{"formula": "B1 GeC", "case": "(001) face, thickness t = 10.8 Å", "xc": "r2SCAN+D3(BJ)", "work function [eV]": 4.59}
{"formula": "Pd3Ti2", "sg": "Cmcm, No. 63", "case": "(001) face, thickness t = 4.6 Å", "xc": "r2SCAN meta-GGA", "remark": "doubtful: the cells may differ in a second way, such as a distortion that only some of them made, so their differences needn't come from the stated change", "work function [eV]": 4.34}
{"formula": "PdFe", "sg": "R-3m, No. 166", "case": "(11-20) face, thickness t = 8.1 Å", "xc": "DFT (PBE)", "work function [eV]": 4.45}
{"formula": "TaBiS2Se2", "sg": "Cm, No. 8", "case": "sheet, 2-layer stack", "xc": "PBE+D3(BJ)", "work function [eV]": 5.53}
{"formula": "MoTaN2", "sg": "P-3m1, No. 164", "case": "(10-10) face, thickness t = 7.5 Å", "xc": "vdW-DF", "work function [eV]": 4.18}
{"formula": "Al7Co", "sg": "C2/m, No. 12", "case": "(010) face, thickness t = 5.7 Å", "xc": "DFT (PBEsol)", "work function [eV]": 4.21}
{"formula": "IrRu2", "case": "(0001) film, t_film ≈ 13 Å, surface ∥ parent {111}_cubic, outermost Ru → Co", "xc": "RPBE", "work function [eV]": 4.44}
{"formula": "CoW2B2", "sg": "Immm, No. 71", "case": "(100) face, thickness t = 4.7 Å", "xc": "RPBE", "work function [eV]": 4.21}